PW91 predicts that wurtzite AlSb ((0001)-plane biaxial strain: +1.6%) has a calculated band gap of 0.80 eV. Experimentally, unstrained AlSb (F-43m) has a band gap of 1.58 eV (indirect).
Tersoff (force field) gives Ge1 Si1 (space group P3m1, trigonal) (uniaxially strained by +1.2% along [11-20]) an atomic volume of 21.4 Å^3/atom.
DFT-HSE06 predicts that a nanosheet of I2 Mn1 (uniaxial strain of +2% parallel to the shortest primitive vector) has a CBM depth below vacuum of 2.98 eV.
WC predicts that Co1 Pt1 (space group P63/mmc, hexagonal) (spin-unpolarized) has a calculated band gap of 0.00 eV. Experiment gives Co1 Pt1 (P4/mmm) a band gap of 0 eV (metallic, no gap).
DFT-PBE gives Tl2CrMnCl6 (space group P4/mmm) (-3% uniaxial strain along [100], other dimensions held) a net spin moment of 0.90 Bohr magnetons per atom.
SevenNet-0 (machine-learned potential) predicts that SrNbO3 (space group Pm-3m) (on the lattice of SrTiO3) has a lowest zone-center optical phonon frequency (negative if imaginary) of 128.5 1/cm.
DFT-PBEsol gives a nanosheet of Hf1 I1 N1 (-2% in-plane biaxial strain) (remark: without LO-TO splitting) an ω_max(Γ) of 625 1/cm.
PBE+U gives Gd12Mn6Sn (space group Im-3) an atomic volume of 25.8 Å^3/atom.